Computed values

silicon monotelluride (Cmc2<sub>1</sub>) was studied in r2SCAN meta-GGA, where its ρ<sub>calc</sub> equals 4.30 g/cm^3, its ΔE vs. competing phases equals 75 meV/atom and its cohesive energy per atom equals 3.50 eV per atom.

Experimentally, ZrSiTe (P4/nmm) has a density of 6.309 g/cm³ (tetragonal, X-ray density from lattice parameters). zirconium silicon telluride (P4/nmm) was studied in r2SCAN+rVV10, where its ρ<sub>calc</sub> equals 6.10 g/cm^3, its ΔE vs. competing phases equals -43 meV/atom, its cohesive energy per atom equals 5.33 eV per atom and its density of states at the Fermi level equals 0.21 per eV per atom.